Task: estimate the transition-state theory on r2SCAN+rVV10 result for tetrakis(dimethylamido)hafnium adsorbed on a full inhibitor layer of benzotriazole (bound by benzotriazole + OH* → C6H4N3* + H2O; 4.2 per nm²) on amorphous HfO2 surface with an OH density of 6.7 nm⁻² (supercell area of 1.19 nm²) (remark: not checked against measurements; one patch of a glass that a learned potential made; with estimated vibrations).
Answer: Arrhenius activation energy of molecular desorption at 250 °C 0.74 eV, log10 of the prefactor of molecular desorption in s⁻¹ at 250 °C 19.1, log10 k_des (k_des in s⁻¹) for desorption of the intact molecule at 150 °C 10.2, log10 k_des (k_des in s⁻¹) for desorption of the intact molecule at 250 °C 11.9 and log10 k_des (k_des in s⁻¹) for desorption of the intact molecule at 350 °C 13.1

Q: What does r2SCAN+rVV10 give for the reaction O-[C3H9Si]* + NiCp2 → O-Ni(C5H5)* + [C3H9Si]C5H5 (NiCp2 = bis(cyclopentadienyl)nickel) at a full inhibitor layer of (dimethylamino)trimethylsilane (bound by SiMe3(NMe2) + H* → SiC3H9* + C2H7N; 0.7 per nm²) on methylated amorphous SiO2 (a model of SiOCH), with 2.8 Si-CH3 and 1.4 OH per nm² (1.45 nm² cell) (remark: an unconfirmed saddle; its electronic state is in doubt; one patch of a glass that a learned potential made; the slab may have a lower form)?
A: The net Bader charge of the reacting O atom at the TS is -1.59 e, the net Bader charge of the reacting Si atom at the TS is 2.87 e, the net Bader charge of the reacting Ni atom at the TS is 0.91 e and the net Bader charge of the reacting C atom at the TS is -0.46 e.

Q: What does transition-state theory on rev-vdW-DF2//r2SCAN+rVV10 give for the reaction RuO4 → RuO3* + O* at a full inhibitor layer of benzaldehyde (bound by benzaldehyde → benzaldehyde*; 2.2 per nm²), less one molecule per cell, on clean (100) surface of TiN (1.78 nm² supercell, gas pressure 10 Pa) (remark: not checked against measurements; from a constrained structure, not a true saddle; its electronic state is in doubt; with estimated vibrations)?
A: The log10 of the reaction probability at 250 °C is 0.0.

Task: estimate the transition-state theory on optB88-vdW//r2SCAN+rVV10 result for the reaction [C5H6O2]H* + CoCp2 → [C5H6O2]Co(C5H5)* + CpH (CoCp2 = bis(cyclopentadienyl)cobalt) at a full inhibitor layer of acetylacetone (enol) (bound by Hacac → C5H7O2* + ½ H2; 2.5 per nm²), less one molecule per cell, on bare Ru(0001) (1.57 nm² cell, gas at 10 Pa) (remark: not checked against measurements; a structure isn't fully relaxed; from a constrained structure, not a true saddle; the final products' energy is unknown; with estimated vibrations).
Answer: log10 of the net rate per site in s⁻¹ at 150 °C, ignoring competing reactions -20.8, log10 of the net rate per site in s⁻¹ at 250 °C, ignoring competing reactions -15.8 and log10 of the net rate per site in s⁻¹ at 350 °C, ignoring competing reactions -13.4